Relaxed structures from a DFT study of the reaction N-SiH2(NHtBu)* + NH2 → N-SiH2(NH2)* + NHtBu (ligand's substitution by a radical; following N-H* + SiH2(NHtBu)2 → N-SiH2(NHtBu)* + tBuNH2; the grafted Si is bonded to one NH of the surface) on β-Si3N4(0001) with 6.0 NH2 and 6.0 NH per nm²

They can include metastable forms and reference structures, such as a clean host or a free molecule. Learned potentials proposed many of the starting structures, and made any amorphous part.

A slab (C4H58N71Si46, net moment 1 μB), relaxed in r2SCAN+rVV10 with the first 60 atoms held:
179
Lattice="13.1581 0 0 -6.5791 11.3953 0 0 0 27.5" pbc="T T F"
H 10.907 0.976 6
H 6.859 1.361 6
H 1.971 1.461 6
H 4.328 4.775 6
H 0.28 5.159 6
H 8.55 5.26 6
H -2.251 8.573 6
H 6.859 8.958 6
H 1.971 9.058 6
H 4.546 1.866 6.36
H -0.657 2.727 6.36
H 9.268 3.005 6.359
H -2.033 5.664 6.36
H 5.922 6.525 6.36
H 2.69 6.803 6.359
H 4.546 9.463 6.36
H -0.657 10.323 6.36
H -3.89 10.602 6.359
N 8.772 0 7.197
Si 10.487 0.212 7.197
Si 7.731 1.378 7.197
Si 1.52 2.207 7.197
N -0.203 2.392 7.197
N 4.609 2.426 7.197
N 8.752 2.779 7.197
N 2.193 3.798 7.197
Si 3.908 4.011 7.197
Si 1.152 5.177 7.197
Si 8.099 6.006 7.197
N -1.97 6.225 7.197
N 6.376 6.19 7.197
N 2.173 6.577 7.197
N -4.386 7.597 7.197
Si -2.672 7.809 7.197
Si 7.731 8.975 7.197
Si 1.52 9.804 7.197
N -0.203 9.989 7.197
N 4.609 10.023 7.197
N -4.406 10.375 7.197
N 4.386 0 8.649
N 10.985 1.02 8.649
N 1.97 1.372 8.649
N 6.782 1.406 8.649
Si 5.059 1.591 8.649
Si -1.152 2.42 8.649
Si 9.251 3.586 8.649
N -2.193 3.798 8.649
N 4.406 4.818 8.649
N 0.203 5.205 8.649
N 8.549 5.171 8.649
Si -1.52 5.39 8.649
Si 5.427 6.218 8.649
Si 2.672 7.384 8.649
N 4.386 7.597 8.649
N -2.173 8.617 8.649
N 1.97 8.969 8.649
N 6.782 9.003 8.649
Si 5.059 9.188 8.649
Si -1.152 10.017 8.649
Si -3.908 11.183 8.649
Si 10.491 0.201 10.102
Si 7.738 1.389 10.104
Si 1.505 2.208 10.102
N -0.219 2.394 10.094
N 4.617 2.413 10.096
N 8.761 2.791 10.095
N 2.193 3.799 10.133
Si 3.914 3.997 10.101
Si 1.158 5.189 10.102
Si 8.087 6.006 10.102
N -1.961 6.212 10.095
N 6.362 6.189 10.093
N 2.183 6.589 10.092
N -4.386 7.597 10.131
Si -2.665 7.798 10.102
Si 7.738 8.987 10.102
Si 1.504 9.802 10.105
N -0.221 9.989 10.094
N 4.616 10.01 10.096
N -4.401 10.39 10.096
N 2.192 11.392 10.131
Si 2.673 7.4 11.547
N 4.38 0.004 11.645
N 10.99 1.005 11.555
N 1.949 1.378 11.558
N 6.797 1.421 11.557
Si 5.08 1.586 11.557
Si -1.164 2.411 11.555
Si 9.244 3.599 11.56
N 4.413 4.801 11.555
N 0.217 5.225 11.559
N 8.532 5.175 11.557
Si -1.506 5.387 11.558
Si 5.421 6.205 11.554
N 4.39 7.596 11.649
N -2.171 8.602 11.556
N 1.94 8.964 11.565
N 6.795 9.014 11.557
Si 5.077 9.185 11.556
Si -1.17 10.011 11.553
Si -3.916 11.2 11.558
N -2.194 3.8 11.65
N -0.154 2.436 12.933
N 4.573 2.452 12.942
N 8.747 2.726 12.942
N 6.423 6.215 12.938
N -2.018 6.254 12.938
N 2.211 6.5 12.934
N -0.17 10.038 12.931
N 4.56 10.052 12.933
N -4.413 10.325 12.942
Si 10.472 0.23 13.018
Si 7.718 1.362 13.032
Si 1.538 2.208 13.022
Si 3.904 4.017 13.013
Si 1.147 5.154 13.018
Si 8.12 6.006 13.021
Si -2.682 7.828 13.021
Si 7.72 8.96 13.023
Si 1.519 9.818 13.025
N 2.199 3.797 13.186
N -4.387 7.598 13.184
N 2.192 11.392 13.174
H 4.178 1.819 13.635
H 9.492 2.688 13.637
H -0.497 3.108 13.619
H -2.428 5.621 13.624
H 3.011 6.367 13.557
H 6.089 6.902 13.614
H 4.202 9.426 13.649
H -3.658 10.285 13.627
H -0.514 10.715 13.611
H 1.902 7.892 14.118
N 10.937 1.133 14.419
N 6.742 1.265 14.44
N 2.091 1.381 14.435
N 4.344 4.934 14.424
N 0.154 5.113 14.429
N 8.676 5.179 14.43
N -2.239 8.728 14.428
N 1.966 8.882 14.398
N 6.718 8.873 14.434
H 11.926 1.344 14.47
H 5.334 5.108 14.543
H 1.77 0.434 14.575
H 8.37 4.228 14.58
H -0.508 5.867 14.551
H -1.257 8.928 14.563
H 6.084 9.636 14.631
H 6.096 1.999 14.676
H 7.167 0.813 15.242
H 10.653 0.671 15.275
H 2.017 1.923 15.285
H 3.938 4.558 15.271
H 0.657 4.927 15.286
H 8.652 5.72 15.282
H -2.667 8.404 15.284
H 7.222 8.611 15.271
H 3.951 7.877 15.783
Si 1.957 9.055 16.085
H 4.537 10.092 16.31
N 3.477 8.338 16.553
N 1.728 10.675 16.615
H 2.523 11.296 16.648
H 0.826 8.33 16.741
H 5.733 6.997 17.025
H 3.553 5.73 17.271
H 1.154 10.808 17.434
H 5.882 8.629 17.697
C 5.417 7.652 17.842
C 3.895 7.792 17.849
C 3.255 6.413 18.07
H 2.167 6.491 18.065
H 5.772 7.224 18.781
H 3.893 9.735 18.799
H 3.569 5.984 19.025
C 3.464 8.745 18.961
H 2.377 8.841 18.996
H 3.798 8.369 19.93

A slab (C4H58N71Si46, net moment 1 μB), relaxed in r2SCAN+rVV10 with the first 60 atoms held:
179
Lattice="13.1581 0 0 -6.5791 11.3953 0 0 0 27.5" pbc="T T F"
H 10.907 0.976 6
H 6.859 1.361 6
H 1.971 1.461 6
H 4.328 4.775 6
H 0.28 5.159 6
H 8.55 5.26 6
H -2.251 8.573 6
H 6.859 8.958 6
H 1.971 9.058 6
H 4.546 1.866 6.36
H -0.657 2.727 6.36
H 9.268 3.005 6.359
H -2.033 5.664 6.36
H 5.922 6.525 6.36
H 2.69 6.803 6.359
H 4.546 9.463 6.36
H -0.657 10.323 6.36
H -3.89 10.602 6.359
N 8.772 0 7.197
Si 10.487 0.212 7.197
Si 7.731 1.378 7.197
Si 1.52 2.207 7.197
N -0.203 2.392 7.197
N 4.609 2.426 7.197
N 8.752 2.779 7.197
N 2.193 3.798 7.197
Si 3.908 4.011 7.197
Si 1.152 5.177 7.197
Si 8.099 6.006 7.197
N -1.97 6.225 7.197
N 6.376 6.19 7.197
N 2.173 6.577 7.197
N -4.386 7.597 7.197
Si -2.672 7.809 7.197
Si 7.731 8.975 7.197
Si 1.52 9.804 7.197
N -0.203 9.989 7.197
N 4.609 10.023 7.197
N -4.406 10.375 7.197
N 4.386 0 8.649
N 10.985 1.02 8.649
N 1.97 1.372 8.649
N 6.782 1.406 8.649
Si 5.059 1.591 8.649
Si -1.152 2.42 8.649
Si 9.251 3.586 8.649
N -2.193 3.798 8.649
N 4.406 4.818 8.649
N 0.203 5.205 8.649
N 8.549 5.171 8.649
Si -1.52 5.39 8.649
Si 5.427 6.218 8.649
Si 2.672 7.384 8.649
N 4.386 7.597 8.649
N -2.173 8.617 8.649
N 1.97 8.969 8.649
N 6.782 9.003 8.649
Si 5.059 9.188 8.649
Si -1.152 10.017 8.649
Si -3.908 11.183 8.649
Si 10.491 0.201 10.101
Si 7.738 1.389 10.103
Si 1.505 2.208 10.103
N -0.219 2.394 10.095
N 4.616 2.413 10.096
N 8.76 2.791 10.095
N 2.193 3.799 10.133
Si 3.914 3.998 10.101
Si 1.158 5.188 10.102
Si 8.087 6.007 10.102
N -1.96 6.212 10.096
N 6.361 6.19 10.094
N 2.183 6.589 10.093
N -4.386 7.597 10.13
Si -2.665 7.798 10.103
Si 7.738 8.987 10.102
Si 1.504 9.802 10.105
N -0.221 9.988 10.094
N 4.616 10.009 10.096
N -4.401 10.39 10.095
N 2.192 11.392 10.128
Si 2.673 7.4 11.548
N 4.38 0.003 11.644
N 10.989 1.004 11.553
N 1.95 1.378 11.558
N 6.795 1.422 11.555
Si 5.078 1.586 11.557
Si -1.164 2.408 11.557
Si 9.245 3.6 11.558
N 4.413 4.801 11.556
N 0.217 5.223 11.559
N 8.533 5.176 11.555
Si -1.506 5.386 11.558
Si 5.421 6.206 11.555
N -2.17 8.602 11.556
N 1.941 8.965 11.564
N 6.796 9.014 11.557
Si 5.078 9.187 11.557
Si -1.169 10.01 11.553
Si -3.916 11.199 11.557
N -2.194 3.799 11.65
N 4.39 7.598 11.651
N -0.156 2.423 12.937
N 4.575 2.451 12.944
N 8.743 2.731 12.94
N 6.424 6.217 12.938
N -2.016 6.253 12.938
N 2.21 6.499 12.934
N -0.169 10.038 12.931
N 4.567 10.058 12.936
N -4.411 10.324 12.942
Si 10.472 0.233 13.017
Si 7.718 1.364 13.026
Si 1.536 2.205 13.023
Si 3.903 4.016 13.014
Si 1.147 5.152 13.02
Si 8.121 6.007 13.02
Si -2.68 7.827 13.021
Si 7.721 8.959 13.023
Si 1.522 9.822 13.023
N 8.771 0.002 13.163
N 2.199 3.794 13.186
N -4.385 7.598 13.183
H 4.178 1.817 13.636
H 9.494 2.688 13.628
H -0.51 3.074 13.635
H -2.423 5.621 13.626
H 3.008 6.369 13.559
H 6.094 6.907 13.612
H -3.656 10.283 13.626
H -0.513 10.714 13.613
H 4.209 9.433 13.654
H 1.896 7.902 14.113
N 10.902 1.142 14.421
N 6.751 1.26 14.445
N 2.093 1.377 14.435
N 4.349 4.932 14.424
N 0.157 5.112 14.433
N 8.678 5.179 14.43
N -2.237 8.727 14.428
N 1.973 8.89 14.396
N 6.721 8.869 14.432
H 5.34 5.114 14.525
H 1.774 0.429 14.571
H 11.887 1.299 14.583
H 8.371 4.228 14.575
H -0.502 5.869 14.556
H -1.255 8.924 14.562
H 6.081 9.626 14.632
H 6.113 2.002 14.683
H 7.225 0.86 15.247
H 10.449 0.803 15.259
H 2.016 1.916 15.286
H 3.966 4.54 15.275
H 0.666 4.931 15.288
H 8.638 5.719 15.282
H -2.665 8.402 15.284
H 7.218 8.598 15.271
H 3.853 7.724 15.787
Si 1.948 9.036 16.086
H 4.628 9.896 16.415
N 3.39 8.185 16.564
H 0.739 8.404 16.7
N 1.882 10.66 16.659
H 2.762 11.111 16.865
H 5.483 6.605 17.015
H 3.167 5.559 17.153
H 1.218 10.851 17.394
C 3.714 7.54 17.842
H 5.777 8.177 17.774
C 5.213 7.246 17.859
C 2.929 6.228 17.983
H 1.855 6.42 17.968
H 5.5 6.737 18.781
H 3.178 5.718 18.918
H 3.896 9.423 18.89
C 3.353 8.481 18.988
H 2.283 8.699 18.996
H 3.61 8.024 19.946

A slab (C4H58N71Si46, net moment 1 μB), relaxed in r2SCAN+rVV10 with the first 60 atoms held:
179
Lattice="13.1581 0 0 -6.5791 11.3953 0 0 0 27.5" pbc="T T F"
H 10.907 0.976 6
H 6.859 1.361 6
H 1.971 1.461 6
H 4.328 4.775 6
H 0.28 5.159 6
H 8.55 5.26 6
H -2.251 8.573 6
H 6.859 8.958 6
H 1.971 9.058 6
H 4.546 1.866 6.36
H -0.657 2.727 6.36
H 9.268 3.005 6.359
H -2.033 5.664 6.36
H 5.922 6.525 6.36
H 2.69 6.803 6.359
H 4.546 9.463 6.36
H -0.657 10.323 6.36
H -3.89 10.602 6.359
N 8.772 0 7.197
Si 10.487 0.212 7.197
Si 7.731 1.378 7.197
Si 1.52 2.207 7.197
N -0.203 2.392 7.197
N 4.609 2.426 7.197
N 8.752 2.779 7.197
N 2.193 3.798 7.197
Si 3.908 4.011 7.197
Si 1.152 5.177 7.197
Si 8.099 6.006 7.197
N -1.97 6.225 7.197
N 6.376 6.19 7.197
N 2.173 6.577 7.197
N -4.386 7.597 7.197
Si -2.672 7.809 7.197
Si 7.731 8.975 7.197
Si 1.52 9.804 7.197
N -0.203 9.989 7.197
N 4.609 10.023 7.197
N -4.406 10.375 7.197
N 4.386 0 8.649
N 10.985 1.02 8.649
N 1.97 1.372 8.649
N 6.782 1.406 8.649
Si 5.059 1.591 8.649
Si -1.152 2.42 8.649
Si 9.251 3.586 8.649
N -2.193 3.798 8.649
N 4.406 4.818 8.649
N 0.203 5.205 8.649
N 8.549 5.171 8.649
Si -1.52 5.39 8.649
Si 5.427 6.218 8.649
Si 2.672 7.384 8.649
N 4.386 7.597 8.649
N -2.173 8.617 8.649
N 1.97 8.969 8.649
N 6.782 9.003 8.649
Si 5.059 9.188 8.649
Si -1.152 10.017 8.649
Si -3.908 11.183 8.649
Si 10.491 0.199 10.102
Si 7.739 1.39 10.101
Si 1.505 2.208 10.102
N -0.22 2.392 10.096
N 4.613 2.414 10.092
N 8.762 2.791 10.094
N 2.191 3.799 10.133
Si 3.912 3.998 10.1
Si 1.158 5.19 10.103
Si 8.087 6.008 10.101
N -1.96 6.211 10.097
N 6.36 6.188 10.095
N 2.182 6.591 10.095
N -4.386 7.598 10.13
Si -2.664 7.797 10.103
Si 7.737 8.988 10.102
Si 1.505 9.802 10.106
N -0.219 9.987 10.094
N 4.616 10.008 10.098
N -4.401 10.39 10.094
N 2.192 11.393 10.129
N 6.792 1.427 11.55
Si 5.075 1.584 11.55
N 4.382 0.001 11.639
N 10.986 1.001 11.556
N 1.95 1.378 11.557
Si -1.165 2.404 11.558
Si 9.248 3.603 11.554
N 4.409 4.799 11.557
N 0.22 5.225 11.563
N 8.537 5.177 11.553
Si -1.502 5.386 11.56
Si 5.419 6.203 11.557
Si 2.671 7.4 11.554
N -2.166 8.598 11.556
N 1.947 8.969 11.567
N 6.795 9.016 11.557
Si 5.076 9.185 11.562
Si -1.166 10.007 11.553
Si -3.914 11.2 11.554
N -2.19 3.798 11.651
N 4.389 7.596 11.651
N -0.16 2.407 12.941
N 4.562 2.444 12.933
N 8.745 2.736 12.936
N 6.426 6.209 12.937
N -2.01 6.251 12.944
N 2.202 6.508 12.943
N -0.167 10.035 12.933
N 4.555 10.053 12.944
N -4.404 10.322 12.935
Si 10.463 0.232 13.021
Si 7.715 1.375 13.017
Si 1.534 2.202 13.024
Si 3.897 4.01 13.013
Si 1.147 5.158 13.026
Si 8.121 6.006 13.017
Si -2.675 7.826 13.022
Si 7.731 8.956 13.016
Si 1.526 9.822 13.024
N 8.759 0.012 13.162
N 2.193 3.794 13.192
N -4.38 7.593 13.176
H 4.166 1.81 13.625
H 9.497 2.69 13.624
H -0.518 3.061 13.634
H -2.443 5.62 13.618
H 2.993 6.408 13.582
H 6.078 6.875 13.628
H -3.647 10.277 13.617
H -0.514 10.704 13.618
H 4.183 9.425 13.654
H 2.011 7.96 14.239
N 10.871 1.132 14.438
N 6.728 1.304 14.428
N 2.097 1.373 14.431
N 4.365 4.895 14.427
N 0.158 5.102 14.436
N 8.685 5.179 14.428
N -2.252 8.731 14.427
N 6.736 8.883 14.42
N 1.999 8.961 14.446
H 1.785 0.423 14.573
H 11.847 1.292 14.643
H 6.08 2.054 14.616
H 8.371 4.23 14.571
H 5.349 5.077 14.562
H -0.556 5.798 14.591
H -1.285 8.97 14.588
H 6.066 9.621 14.568
H 4.323 7.18 14.942
H 10.362 0.812 15.253
H 7.194 0.977 15.262
H 2.058 1.91 15.286
H 3.909 4.628 15.288
H 0.572 4.748 15.284
H 8.628 5.721 15.279
H -2.704 8.436 15.281
H 7.205 8.631 15.278
Si 1.429 9.261 16.035
H 0.118 9.982 15.987
H 4.778 10.314 16.04
H 1.062 6.923 16.127
H 4.312 8.668 16.485
N 1.36 7.683 16.724
C 4.611 9.641 16.883
N 2.291 10.367 17.036
H 10.71 0.886 17.446
H 5.552 9.516 17.424
H 1.67 11.033 17.479
H 1.014 7.557 17.662
C 3.54 10.219 17.8
C 10.548 0.208 18.287
H 3.089 8.292 18.681
H 11.474 0.146 18.861
H 9.781 0.645 18.934
C 3.345 9.298 19.012
H 4.256 9.243 19.613
H 2.539 9.673 19.649

A slab (H48N70Si46), relaxed in r2SCAN+rVV10 with the first 60 atoms held:
164
Lattice="13.1581 0 0 -6.5791 11.3953 0 0 0 27.5" pbc="T T F"
H 10.907 0.976 6
H 6.859 1.361 6
H 1.971 1.461 6
H 4.328 4.775 6
H 0.28 5.159 6
H 8.55 5.26 6
H -2.251 8.573 6
H 6.859 8.958 6
H 1.971 9.058 6
H 4.546 1.866 6.36
H -0.657 2.727 6.36
H 9.268 3.005 6.359
H -2.033 5.664 6.36
H 5.922 6.525 6.36
H 2.69 6.803 6.359
H 4.546 9.463 6.36
H -0.657 10.323 6.36
H -3.89 10.602 6.359
N 8.772 0 7.197
Si 10.487 0.212 7.197
Si 7.731 1.378 7.197
Si 1.52 2.207 7.197
N -0.203 2.392 7.197
N 4.609 2.426 7.197
N 8.752 2.779 7.197
N 2.193 3.798 7.197
Si 3.908 4.011 7.197
Si 1.152 5.177 7.197
Si 8.099 6.006 7.197
N -1.97 6.225 7.197
N 6.376 6.19 7.197
N 2.173 6.577 7.197
N -4.386 7.597 7.197
Si -2.672 7.809 7.197
Si 7.731 8.975 7.197
Si 1.52 9.804 7.197
N -0.203 9.989 7.197
N 4.609 10.023 7.197
N -4.406 10.375 7.197
N 4.386 0 8.649
N 10.985 1.02 8.649
N 1.97 1.372 8.649
N 6.782 1.406 8.649
Si 5.059 1.591 8.649
Si -1.152 2.42 8.649
Si 9.251 3.586 8.649
N -2.193 3.798 8.649
N 4.406 4.818 8.649
N 0.203 5.205 8.649
N 8.549 5.171 8.649
Si -1.52 5.39 8.649
Si 5.427 6.218 8.649
Si 2.672 7.384 8.649
N 4.386 7.597 8.649
N -2.173 8.617 8.649
N 1.97 8.969 8.649
N 6.782 9.003 8.649
Si 5.059 9.188 8.649
Si -1.152 10.017 8.649
Si -3.908 11.183 8.649
Si 10.492 0.202 10.103
Si 7.738 1.39 10.104
Si 1.506 2.208 10.102
N -0.219 2.393 10.094
N 4.619 2.413 10.096
N 8.76 2.792 10.095
N 2.193 3.799 10.132
Si 3.915 3.998 10.102
Si 1.159 5.188 10.102
Si 8.086 6.005 10.103
N -1.962 6.212 10.095
N 6.36 6.19 10.095
N 2.182 6.59 10.094
N -4.386 7.596 10.131
Si -2.665 7.798 10.102
Si 7.739 8.986 10.101
Si 1.505 9.803 10.103
N -0.219 9.988 10.094
N 4.616 10.01 10.095
N -4.4 10.389 10.095
N 2.193 11.394 10.132
N 4.385 0.003 11.646
N 10.988 1.005 11.556
N 1.951 1.377 11.556
N 6.798 1.419 11.559
Si 5.079 1.588 11.558
Si -1.164 2.41 11.555
Si 9.245 3.6 11.56
N -2.194 3.8 11.648
N 4.412 4.8 11.557
N 0.215 5.221 11.556
N 8.53 5.174 11.559
Si -1.506 5.387 11.556
Si 5.417 6.206 11.556
Si 2.669 7.399 11.553
N -2.17 8.602 11.556
N 1.947 8.969 11.56
N 6.794 9.013 11.556
Si 5.074 9.184 11.554
Si -1.165 10.008 11.554
Si -3.912 11.2 11.555
N 4.387 7.596 11.65
N -0.155 2.43 12.934
N 4.568 2.454 12.941
N 8.755 2.721 12.941
N 6.423 6.221 12.939
N -2.02 6.253 12.937
N 2.189 6.508 12.935
N -0.159 10.027 12.931
N 4.564 10.055 12.93
N -4.404 10.323 12.937
Si 10.48 0.234 13.025
Si 7.724 1.361 13.028
Si 1.538 2.208 13.02
Si 3.9 4.022 13.019
Si 1.143 5.154 13.017
Si 8.118 6.007 13.023
Si -2.682 7.827 13.02
Si 7.724 8.961 13.016
Si 1.532 9.813 13.021
N 2.196 3.796 13.184
N -4.388 7.599 13.187
N 2.197 11.391 13.191
H 4.164 1.82 13.629
H 9.506 2.676 13.63
H -0.496 3.103 13.619
H -2.432 5.62 13.621
H 2.969 6.42 13.587
H 6.075 6.886 13.627
H -3.647 10.278 13.619
H -0.503 10.696 13.62
H 4.229 9.432 13.657
H 1.753 7.922 14.284
N 10.927 1.134 14.429
N 6.728 1.283 14.434
N 2.096 1.377 14.428
N 4.335 4.937 14.424
N 0.145 5.099 14.425
N 8.678 5.177 14.429
N -2.24 8.729 14.427
N 1.964 8.91 14.429
N 6.725 8.921 14.439
H 11.911 1.355 14.503
H 1.784 0.426 14.564
H 6.077 2.034 14.606
H 8.379 4.222 14.568
H 5.319 5.119 14.566
H -0.521 5.848 14.551
H -1.259 8.93 14.562
H 6.125 9.727 14.571
H 10.613 0.664 15.27
H 7.206 0.992 15.275
H 2.031 1.914 15.282
H 3.892 4.623 15.276
H 0.641 4.903 15.283
H 8.635 5.711 15.285
H -2.669 8.404 15.282
H 7.268 8.747 15.275
H 4.593 8.938 16.047
Si 2.257 9.352 16.045
N 3.938 9.667 16.303
H 1.579 10.611 16.464
H 1.732 8.237 16.887
H 4.217 10.078 17.183

A slab (H48N70Si46), relaxed in r2SCAN+rVV10 with the first 60 atoms held:
164
Lattice="13.1581 0 0 -6.5791 11.3953 0 0 0 27.5" pbc="T T F"
H 10.907 0.976 6
H 6.859 1.361 6
H 1.971 1.461 6
H 4.328 4.775 6
H 0.28 5.159 6
H 8.55 5.26 6
H -2.251 8.573 6
H 6.859 8.958 6
H 1.971 9.058 6
H 4.546 1.866 6.36
H -0.657 2.727 6.36
H 9.268 3.005 6.359
H -2.033 5.664 6.36
H 5.922 6.525 6.36
H 2.69 6.803 6.359
H 4.546 9.463 6.36
H -0.657 10.323 6.36
H -3.89 10.602 6.359
N 8.772 0 7.197
Si 10.487 0.212 7.197
Si 7.731 1.378 7.197
Si 1.52 2.207 7.197
N -0.203 2.392 7.197
N 4.609 2.426 7.197
N 8.752 2.779 7.197
N 2.193 3.798 7.197
Si 3.908 4.011 7.197
Si 1.152 5.177 7.197
Si 8.099 6.006 7.197
N -1.97 6.225 7.197
N 6.376 6.19 7.197
N 2.173 6.577 7.197
N -4.386 7.597 7.197
Si -2.672 7.809 7.197
Si 7.731 8.975 7.197
Si 1.52 9.804 7.197
N -0.203 9.989 7.197
N 4.609 10.023 7.197
N -4.406 10.375 7.197
N 4.386 0 8.649
N 10.985 1.02 8.649
N 1.97 1.372 8.649
N 6.782 1.406 8.649
Si 5.059 1.591 8.649
Si -1.152 2.42 8.649
Si 9.251 3.586 8.649
N -2.193 3.798 8.649
N 4.406 4.818 8.649
N 0.203 5.205 8.649
N 8.549 5.171 8.649
Si -1.52 5.39 8.649
Si 5.427 6.218 8.649
Si 2.672 7.384 8.649
N 4.386 7.597 8.649
N -2.173 8.617 8.649
N 1.97 8.969 8.649
N 6.782 9.003 8.649
Si 5.059 9.188 8.649
Si -1.152 10.017 8.649
Si -3.908 11.183 8.649
Si 10.493 0.2 10.104
Si 7.737 1.387 10.103
Si 1.504 2.208 10.103
N -0.221 2.392 10.097
N 4.618 2.413 10.095
N 8.76 2.79 10.093
N 2.192 3.798 10.131
Si 3.914 3.998 10.102
Si 1.16 5.19 10.102
Si 8.086 6.01 10.099
N -1.962 6.212 10.095
N 6.361 6.189 10.093
N 2.182 6.592 10.096
N -4.385 7.599 10.128
Si -2.665 7.798 10.102
Si 7.738 8.988 10.103
Si 1.505 9.802 10.106
N -0.219 9.989 10.094
N 4.618 10.01 10.097
N -4.4 10.39 10.095
N 2.193 11.393 10.134
Si 9.245 3.606 11.547
N 4.382 0.002 11.646
N 10.986 1.002 11.561
N 1.947 1.376 11.558
N 6.797 1.418 11.557
Si 5.077 1.586 11.557
Si -1.166 2.406 11.559
N 4.412 4.8 11.556
N 0.217 5.222 11.557
N 8.538 5.18 11.551
Si -1.503 5.387 11.556
Si 5.418 6.205 11.554
Si 2.672 7.403 11.556
N 4.39 7.597 11.649
N -2.168 8.6 11.555
N 1.947 8.971 11.565
N 6.798 9.012 11.557
Si 5.08 9.184 11.557
Si -1.166 10.009 11.553
Si -3.915 11.199 11.557
N -2.194 3.799 11.653
N -0.159 2.434 12.943
N 4.566 2.451 12.939
N 8.733 2.733 12.925
N 6.424 6.212 12.936
N -2.015 6.253 12.937
N 2.196 6.512 12.941
N -0.161 10.031 12.928
N 4.574 10.057 12.933
N -4.409 10.323 12.939
Si 10.474 0.223 13.031
Si 7.715 1.362 13.028
Si 1.538 2.207 13.022
Si 3.9 4.02 13.018
Si 1.149 5.159 13.017
Si 8.119 6.01 13.013
Si -2.678 7.828 13.021
Si 7.722 8.959 13.027
Si 1.528 9.809 13.032
N 8.77 0.003 13.194
N 2.195 3.796 13.182
N -4.381 7.596 13.182
H 4.159 1.818 13.626
H -0.471 3.151 13.599
H -2.414 5.62 13.627
H 2.984 6.408 13.584
H 6.091 6.9 13.612
H -3.658 10.289 13.627
H -0.518 10.683 13.625
H 9.415 2.837 13.666
H 4.277 9.435 13.68
H 1.885 7.936 14.32
N 6.74 1.31 14.44
N 2.095 1.374 14.428
N 4.333 4.933 14.42
N 0.144 5.097 14.424
N 8.661 5.17 14.433
N -2.231 8.726 14.426
N 1.976 8.942 14.447
N 6.739 8.855 14.435
N 10.988 0.968 14.502
H 11.889 1.427 14.487
H 1.77 0.427 14.564
H 6.062 2.032 14.624
H 8.23 4.275 14.617
H 5.308 5.157 14.554
H -0.503 5.862 14.552
H -1.25 8.915 14.574
H 6.04 9.543 14.668
H 10.32 1.48 15.057
H 7.146 0.913 15.274
H 2.025 1.91 15.282
H 3.897 4.63 15.279
H 0.655 4.911 15.278
H 8.644 5.746 15.264
H -2.681 8.428 15.281
H 7.198 8.506 15.263
H 4.34 10.737 15.875
Si 2.329 9.496 16.025
N 3.99 9.866 16.273
H 1.453 10.674 16.308
H 2.002 8.422 17.001
H 4.379 9.7 17.189
